Computed values

Crystal	Case	Theory	Remark	Segregation energy from the same sort of site in bulk Al3Sc (negative if bound) (most stable site) [eV]
interstitial C at the Σ11 (113)[1-10] symmetric tilt grain boundary in L12 Al3Sc	0.9 solutes per nm² of boundary	RPBE	not checked against measurements	-0.37